crystal; symmetry; system; theory; remark; mean outward displacement of first-shell atoms from the defect site [Å]; maximum atomic displacement in the host lattice [Å]
ZrRhAs; P31m; neutral As-on-Rh antisite, 27-atom cell; r2SCAN meta-GGA; -; 0.270; 0.350
ZnLaMg4; Pmma; point defect v_Zn^0, 24-atom simulation cell; r2SCAN meta-GGA; -; -0.043; 0.415
In5Al2Sb7; P1; neutral In vacancy (site 3 of 3), 42-atom cell; r2SCAN meta-GGA; -; -0.354; 0.419
Co4RhNb; F-43m; point defect Rh_Nb^0, 24-atom simulation cell; GGA-PBEsol; -; -0.013; 0.019
PtCr; P4/mmm; point defect Pt_Cr^0, 32-atom simulation cell; GGA-PBEsol; "not the ground state; doubtful"; 0.035; 0.041
ULiBO5; P2_1/c; point defect v_O^0 (site 2 of 5), 32-atom simulation cell; GGA-PBEsol; -; 0.450; 0.591
ordered In0.75Al0.25P0.5As0.5; C2; point defect Al_As^0, 32-atom simulation cell; r2SCAN meta-GGA; -; 0.062; 0.177
AuNb2Ti5; I4/mmm; point defect v_Ti^0 (next to 8 Ti), 32-atom simulation cell; r2SCAN meta-GGA; -; -0.104; 0.148